Sn3IrLa, (100) surface slab, approximately 10 Å thick, indexed in the ordered unit cell, with Ge on the outermost Sn sites by GGA-PBEsol -> work function 4.02 eV
ZnSiO3 (space group Pnc2), (010) surface, 3.6 Å film by r2SCAN+D3(BJ)-ATM -> calculated minimum direct energy gap 3.148 eV
Al2Rh2Sr (space group P4/nmm) by GGA-PBEsol -> ΔEf -0.70 eV per atom
Ta2ZrHfTe8 (space group P-3m1), neutral Te_i defect, 36 atoms per supercell by r2SCAN+D3(BJ) -> maximum displacement of a host atom from its unrelaxed position 0.963 Å
GaInAu3Sb (100) (space group P2_1/m), film thickness 7.7 Å by HSEsol (remark: doubtful) -> near-Fermi-level density of states (DOS, window half-width ≈ 0.2 eV) 0.274 states/eV per atom
In2KCsI4 (space group P2/m), neutral V_Cs defect, 32-atom supercell, elemental reference states by r2SCAN+rVV10 (remark: doubtful: it includes the strain energy of another functional's geometry) -> formation energy 3.52 eV
NbTiSi2As2 (space group P4mm), neutral Nb_Ti defect, 24-atom supercell, elemental reference states by r2SCAN meta-GGA -> formation energy 0.04 eV
NbInO4 (space group P2/c), P_O defect (next to 1 Nb), 1 out of 16 by DFT-LDA (remark: doubtful) -> calculated largest spacing between adjacent energy levels near the Fermi level 0.762 eV
MoV2HfO6 (space group R3) by HSE06 hybrid DFT (remark: doubtful) -> largest atomic spin magnetic moment 2.308 Bohr magnetons
Ga8P5As3 (space group R3m), neutral P vacancy (site 5 of 5), 48-atom cell, from the pure elements by DFT-LDA (remark: doubtful: it includes the strain energy of another functional's geometry) -> formation energy 3.46 eV
FeLaF6 (001) (space group Fm-3m), film thickness 12.8 Å by HSE12 -> CBM depth below vacuum 4.72 eV
Co3Si4 (space group C2/m) by DFT-LDA -> near-Fermi-level density of states (DOS, window half-width ≈ 0.4 eV) 0.747 states/eV per atom
perovskite InLaO3, Ga_In defect, 25% Ga doping by HSE06 hybrid DFT -> calculated largest spacing between adjacent energy levels near the Fermi level 4.471 eV, calculated E_LUMO − E_HOMO 4.471 eV
Y2AuZn3Ga4 (space group C222), Ge substituting for Ga (site 1 of 3), 1 in 12 by HSE06 hybrid DFT -> ΔE_sub 0.36 eV
Hg2Zn5S6Se (space group Cm), N substituting for S (site 1 of 6), 16.7% N by r2SCAN+D3(BJ)-ATM (remark: doubtful) -> total spin magnetic moment of the cell 0.415 Bohr magnetons, largest atomic spin magnetic moment 0.124 Bohr magnetons
RuHf2Si2 (space group C2/m), neutral V_Hf defect (15-fold site), 30 atoms per supercell by r2SCAN meta-GGA -> near-Fermi-level density of states (DOS, window half-width ≈ 0.4 eV) 0.467 states/eV per atom